ZrCo$_2$Al$_5$ [I4/mmm] | r²SCAN (remark: metallic, and in good metals electrons carry most of the heat) | B/G 1.33 | longitudinal speed of sound 7.29 km/s | shear wave velocity 4.47 km/s | mean acoustic wave velocity 4.93 km/s | T$_{Debye}$ 605 K | minimum lattice thermal conductivity κ$_{min}$ 1.5 W m-1 K-1
Mg$_2$HfFeRh$_4$ [P4/mmm] | r²SCAN | Re ε$_r$ at 633 nm wavelength 1.5 | ε$_2$ at 633 nm 22